When a (001) film of ScHfAg (~12 Å thick ({001} of the parent tetragonal lattice)) is calculated with HSE06 hybrid DFT, the computed band gap is 0.00 eV.